Formula & Case & Functional & Remark & Result \\
\hline
vacancy-compensated Ca-doped HfO$_2$ (monoclinic, P21/c) with 3.12% Ca on cation sites and 1.56% vacancies on O sites & epitaxially strained to the (001) plane of the polar phase at +3% biaxial strain, in its own lowest-energy orientation, single Hf$_{31}$CaO$_{63}$ SQS & r²SCAN & not checked against measurements & ⟨ε^S⟩, static relative permittivity 18.0; clamped static ε$_⊥$ with the long axis and the twofold axis in-plane 19.6; mean high-frequency relative permittivity 4.47; smallest principal static relative permittivity, strain-clamped 15.5; intermediate principal low-frequency dielectric constant at constant strain, ionic plus electronic 18.9; maximum principal value of the clamped static dielectric tensor (constant strain) 19.7 \\
rutile TiO2 with 1 Be for Ti and 1 O vacancy in 8 formula units & lowest arrangement found, stress-free, space group P1, the ideal rutile cell's axes a ≤ b, single domain at 0 K and fixed strain & GGA-PBEsol & the same calculation in r2SCAN+rVV10 missed its lab check; the cell is polar, so this may be a frozen ferroelectric's response; undoped rutile TiO2 comes out much too soft & avg. static dielectric constant κ 53.8; a-axis static dielectric constant 48.7; ε$_b$(0) 52.5; static dielectric constant along c 60.1 \\
monoclinic (P21/c) ZrO2 with Si on 6.25% of the cation sites & clamped to the polar phase's (111) plane at -1% biaxial strain, in its own lowest orientation, one quasi-random Zr30Si2O64 cell & r2SCAN+rVV10 & not checked against measurements; the monoclinic phase is strongly distorted; linear only in small fields & ⟨ε^S⟩, static relative permittivity 24.8; out-of-plane static dielectric constant at constant strain, long axis about 55° and twofold axis about 55° off the film normal, the normal lying in its acute angle 21.7; smallest principal static relative permittivity, strain-clamped 17.5; intermediate principal low-frequency dielectric constant at constant strain, ionic plus electronic 23.6; maximum principal value of the clamped static dielectric tensor (constant strain) 33.2 \\
HfO$_2$:Ta,N (P21/c monoclinic) with 3.12% cation-site Ta and 1.56% anion-site N & fully relaxed, single Hf$_{31}$TaO$_{63}$N SQS & HSE & - & ⟨ε^S⟩, static relative permittivity 17.3; smallest principal static relative permittivity, strain-clamped 14.4; intermediate principal low-frequency dielectric constant at constant strain, ionic plus electronic 18.0; maximum principal value of the clamped static dielectric tensor (constant strain) 19.5 \\
polar orthorhombic (Pca21) ZrO2 with Ce on 3.12% of the cation sites & stress-free, one quasi-random Zr31CeO64 cell & GGA-PBEsol & - & ⟨ε^S⟩, static relative permittivity 27.1; ε$_{11}$^S (static, a = long axis) 23.2; ε$_{22}$^S (static) 29.5; static dielectric constant along the polar c axis at fixed strain 28.5 \\
polar orthorhombic (Pca21) Hf0.5Zr0.5O2 with Sc on 6.25% of the cation sites and compensating vacancies on 1.56% of the O sites & (001) film at +1% biaxial strain, one quasi-random Hf15Zr15Sc2O63 cell & GGA-PBEsol & not checked against measurements & ⟨ε^S⟩, static relative permittivity 25.0; static dielectric constant perpendicular to the film plane at constant strain 25.9; mean high-frequency relative permittivity 5.27; ε$_{11}$^S (static, a = long axis) 21.8; ε$_{22}$^S (static) 27.4; static dielectric constant along the polar c axis at fixed strain 25.9 \\
ZrO$_2$ with the monoclinic P21/c structure and dual cation substitution by Lu (12.5%) and Ta (12.5%) & fully relaxed, single Zr$_{24}$Lu$_4$Ta$_4$O$_{64}$ SQS & HSE & - & ⟨ε^S⟩, static relative permittivity 19.6; smallest principal static relative permittivity, strain-clamped 16.2; intermediate principal low-frequency dielectric constant at constant strain, ionic plus electronic 20.3; maximum principal value of the clamped static dielectric tensor (constant strain) 22.3 \\
vacancy-compensated Cr-doped HfO$_2$ (monoclinic, P21/c) with 6.25% Cr on cation sites and 1.56% vacancies on O sites & fully relaxed, single Hf$_{30}$Cr$_2$O$_{63}$ SQS & HSE & - & ⟨ε^S⟩, static relative permittivity 16.8; smallest principal static relative permittivity, strain-clamped 14.3; intermediate principal low-frequency dielectric constant at constant strain, ionic plus electronic 17.2; maximum principal value of the clamped static dielectric tensor (constant strain) 18.8 \\
tetragonal P42/nmc Hf$_{0.5}$Zr$_{0.5}$O$_2$ with Y substituting 18.8% of the cation sites and charge-compensating vacancies on 4.69% of the O sites & fully relaxed, single Hf$_{13}$Zr$_{13}$Y$_6$O$_{61}$ SQS & r2SCAN+rVV10 & this method missed its lab check; the tetragonal cell is distorted, and is tetragonal only on average; nearer to cubic than to tetragonal & ⟨ε^S⟩, static relative permittivity 29.0; smallest principal static relative permittivity, strain-clamped 26.0; intermediate principal low-frequency dielectric constant at constant strain, ionic plus electronic 26.7; maximum principal value of the clamped static dielectric tensor (constant strain) 34.2 \\
Pca2₁ Hf$_{0.5}$Zr$_{0.5}$O$_2$ with 6.25% La on cation sites, compensated by vacancies on 1.56% of O sites & (001) film, ε$_{xx}$ = ε$_{yy}$ = +1%, single SQS cell (Hf$_{15}$Zr$_{15}$La$_2$O$_{63}$) & GGA-PBEsol & not checked against measurements & ⟨ε^S⟩, static relative permittivity 26.3; static dielectric constant perpendicular to the film plane at constant strain 27.3; mean high-frequency relative permittivity 5.28; ε$_{11}$^S (static, a = long axis) 23.0; ε$_{22}$^S (static) 28.6; static dielectric constant along the polar c axis at fixed strain 27.3 \\
Y:HfO$_2$, monoclinic P21/c, with Y on 6.25% of cation sites, compensating V_O on 1.56% and uncompensated V_O on 3.12% of O sites & fully relaxed, single Hf$_{30}$Y$_2$O$_{61}$ SQS & GGA-PBEsol & not checked against measurements & ⟨ε^S⟩, static relative permittivity 18.6; mean high-frequency relative permittivity 5.35; smallest principal static relative permittivity, strain-clamped 15.6; intermediate principal low-frequency dielectric constant at constant strain, ionic plus electronic 19.3; maximum principal value of the clamped static dielectric tensor (constant strain) 20.8 \\
polar orthorhombic (Pca21) ZrO2 with Ce on 12.5% of the cation sites & (111) film at -2% biaxial strain, one quasi-random Zr28Ce4O64 cell & LDA & not checked against measurements & ⟨ε^S⟩, static relative permittivity 29.5; static dielectric constant perpendicular to the film plane at constant strain 28.7; mean high-frequency relative permittivity 5.80; ε$_{11}$^S (static, a = long axis) 22.6; ε$_{22}$^S (static) 28.3; static dielectric constant along the polar c axis at fixed strain 37.4 \\